Compound & Space group & System & Method & Result \\
\hline
YNbO$_4$ & P2/c, no. 13 & biaxially strained by +2% in the (010) plane & GGA-PBEsol & first-shell Y bond distance (max.) 2.407 angstrom; out-of-plane strain ε$_⊥$ for the (010) orientation -1.819 % \\
YSc5N6 & Pmmm & +0.8% biaxial strain in the (001) plane & r²SCAN & first-shell Y bond distance (max.) 2.371 angstrom; out-of-plane strain ε$_⊥$ for the (001) orientation -0.349 % \\
YScTa2Ga4As4 & C222 & +1% uniaxial strain along [100] & GGA-PBEsol & first-shell Y bond distance (max.) 3.426 angstrom; mean transverse normal strain -0.144 % \\
YBCO (YBa2Cu3O7) & - & +1% uniaxial strain along [100] & r²SCAN & first-shell Y bond distance (max.) 2.400 angstrom; mean transverse normal strain -0.348 % \\
Y$_2$SiGeO$_7$ & Cm, no. 8 & uniaxial strain ε = -3% along [010] & r²SCAN & first-shell Y bond distance (max.) 2.333 angstrom; mean transverse normal strain 0.928 % \\
YBi$_2$ & Cmce, no. 64 & - & GGA-PBE & first-shell Y bond distance (max.) 3.492 angstrom \\
Tl$_2$Y$_2$S$_3$O & Pm, no. 6 & biaxially strained by -2% in the (001) plane & GGA-PBEsol & first-shell Y bond distance (max.) 2.210 angstrom; out-of-plane strain ε$_⊥$ for the (001) orientation 1.577 % \\
YSc$_6$N$_7$ & C2/m, no. 12 & biaxially strained by -2% in the (010) plane & GGA-PBEsol & first-shell Y bond distance (max.) 2.320 angstrom; out-of-plane strain ε$_⊥$ for the (010) orientation 1.032 % \\
Y3Ru & Pnma & -1% biaxial strain in the (001) plane & GGA-PBEsol & first-shell Y bond distance (max.) 2.927 angstrom; out-of-plane strain ε$_⊥$ for the (001) orientation 0.936 % \\
La$_3$YO$_6$ & Pm, no. 6 & biaxially strained by -1.5% in the (001) plane & r²SCAN & first-shell Y bond distance (max.) 2.252 angstrom; out-of-plane strain ε$_⊥$ for the (001) orientation 1.913 % \\
LaYTa$_2$O$_8$ & P2, no. 3 & uniaxial strain ε = +1.6% along [001] & GGA-PBEsol & first-shell Y bond distance (max.) 2.546 angstrom; mean transverse normal strain -0.537 % \\
YAl$_3$O$_6$ & C2/m, no. 12 & biaxially strained by -1.2% in the (001) plane & r²SCAN & first-shell Y bond distance (max.) 2.349 angstrom; out-of-plane strain ε$_⊥$ for the (001) orientation 0.833 % \\
CaYAl$_8$ & Cmmm, no. 65 & uniaxial strain ε = -1.2% along [010] & GGA-PBE & first-shell Y bond distance (max.) 3.536 angstrom; mean transverse normal strain 0.577 % \\
Y$_3$ScSi$_6$N$_8$O$_6$ & Cm, no. 8 & uniaxial strain ε = +0.5% along [100] & GGA-PBEsol & first-shell Y bond distance (max.) 2.914 angstrom; mean transverse normal strain -0.114 % \\
YIn2N3 & C2/c & -4.5% biaxial strain in the (001) plane & r²SCAN & first-shell Y bond distance (max.) 2.368 angstrom; out-of-plane strain ε$_⊥$ for the (001) orientation 2.454 % \\
YScGaN$_3$ & Imm2, no. 44 & - & GGA-PBEsol & first-shell Y bond distance (max.) 2.375 angstrom \\